Crystal & Space group & Theory & Formation enthalpy [eV/atom] \\
\hline
MnFeAu4Pd3 & Cm, No. 8 & PET-OMat-S (machine-learned potential) & -0.13 \\
Mg2Pd5Au5 & C2/m, No. 12 & GGA-PBEsol & -0.39 \\